Within DFT (r2SCAN), InGaAl3Sb5 (space group R3m) is found to have a lattice parameter a of 4.416 Å and a cell parameter along the c axis of 54.08 Å.
Within optB88-vdW, a Sr atom occupying a Ca lattice site in CaMg3 (space group P63/mmc, no. 194) (1/12 substitution) (remark: doubtful: it includes the strain energy of another functional's geometry) is found to have a substitutional energy of 0.18 eV.
Within PET-OMAD-S (machine-learned potential), Cu2InSeS2 (space group Cc, no. 9) is found to have a bulk elastic modulus of 74 GPa.
A vanadium atom occupying a Mg lattice site in B8 magnesium telluride (1/36 substitution) was studied in N12, where its net spin magnetisation per cell equals 3 Bohr magnetons and its maximum atom-resolved spin moment equals 2.477 Bohr magnetons.